When Cu3TaTe4 (P-43m) is calculated with HSE06 hybrid DFT, the net moment is 0.0 μB/atom.
When Y2Cu3Zn12Si2 (R-3m, #166) is calculated with r2SCAN meta-GGA, the net moment is 0.0 μB/atom.
We ran r2SCAN meta-GGA on Heusler Fe2VAl and found that its net moment is 0.0 μB/atom.
We ran r2SCAN meta-GGA on Rb2Bi (Pnma, #62) and found that its net moment is 0.0 μB/atom.
We ran HSE06 hybrid DFT on SnSi (F-43m) and found that its net moment is 0.0 μB/atom.
When Hf2TiTaAl3 (P6mm) is calculated with r2SCAN meta-GGA, the net moment is 0.0 μB/atom.
When MgZnO2 (Pna21, #33) is calculated with r2SCAN meta-GGA, the net moment is 0.0 μB/atom.
We ran r²SCAN+U on FeZr2(PO4)3 (R-3c, #167) (remark: the magnetic order is undecided) and found that its net moment is 0.2 μB/atom.